First-principles data

F$_6$NaRh (R-3) by WC => D(E) averaged from about 0.2 eV below to about 0.2 eV above E$_F$ 0.851 states/eV per atom, spin polarisation of the electronic states near the Fermi level -99.98 %, max. atomic spin moment m$_s$ 1.113 μB